Computed values

crystal & method & remark & energy change for attachment to the step from the lower terrace, relative to the terrace site [eV] \\
\hline
single Fe adatom at a densely packed step edge of Rh(100) & RPBE & - & -0.286 \\
a single Cu adatom at a close-packed step of Ni(100) & RPBE & - & -0.323 \\
single Sb atom adsorbed at the B step edge (triangular microfacet) of Al(111) & DFT-PBEsol & - & -0.378 \\
single Pt adatom at a densely packed step edge of V(110) & r2SCAN+rVV10 & - & -0.395 \\
single Sb atom adsorbed at the B step edge (triangular microfacet) of Cu(111) & DFT-PBEsol & - & -0.746 \\
single Zr adatom at a densely packed step edge of Pt(100) & DFT-PBEsol & the adatom is metastable, as it's lower once it enters or rearranges the surface & -0.486 \\
single Ir atom adsorbed at the B step edge (triangular microfacet) of Ag(111) & DFT-PBEsol & the adatom is metastable, as it's lower once it enters or rearranges the surface; functionals disagree on its spin & -1.140 \\
single Au adatom at a close-packed step of fcc Co(100) & r2SCAN+rVV10 & - & -0.479 \\
a single Al adatom at a B step (with a triangular microfacet) of Zn(0001) & RPBE & the adatom is metastable, as it's lower once it enters or rearranges the surface & -0.362 \\
single Au atom adsorbed at the B step edge (triangular microfacet) of Hf(0001) & RPBE & - & -0.129 \\
isolated Sb adatom at the A-type step (square microfacet) of Ir(111) & RPBE & - & -0.875 \\
isolated Au adatom at the A-type step (square microfacet) of Pd(111) & DFT-PBEsol & - & -0.800 \\